DFT results

Compound & Space group & Case & Method & Volume per atom [Å^3/atom] \\
\hline
Y$_3$InN & Pm$\bar{3}$m & +2.25% biaxial strain in the (001) plane & r2SCAN+SOC & 23.0 \\
PtCuAl$_6$ & P4/mmm & - & PET-MAD-S 1.6 (machine-learned potential) & 14.5 \\